Simulation summary

α-cristobalite SiO2(101) with 4.9 single silanols per nm², reaction O-InEt2* + H2O → O-InEt(OH)* + C2H6 (co-reactant's ligand exchange; following O-H* + InEt3 → O-InEt2* + C2H6; the grafted In is bonded to one O and one OH of the surface), 1.63 nm² cell; r²SCAN+rVV10; vacuum-aligned highest occupied eigenvalue of the initial slab -5.93 eV; slab ε_LUMO referenced to the vacuum level (before reaction) -1.36 eV; change in outward dipole moment per cell from the initial surface to the transition state 0.25 e Å